DFT results

## ordered Ta₀.₅Nb₀.₅P (Cm, No. 8)
PBE results
bulk modulus B: 197 GPa